Simulation summary

* Si dangling bond (three C back bonds) near the interface of SiO<sub>2</sub> with the polar faces of 4H-SiC, 0.8 Å into the 4H-SiC from interface 1, the Si face, (0001), of 4H-SiC against SiO2, total charge -1, reaction: Si-H + H in a bond of the channel → bare Si + H2: HSE06 (remark: one path at one site in one model; the bonds that change differ from those named; an end point may not be fully relaxed; the path dips below its end; this method missed its lab check) energy of the final state relative to the neutral dangling bond alone, H2 in the gas and an electron at the conduction edge of 4H-SiC 0.01 eV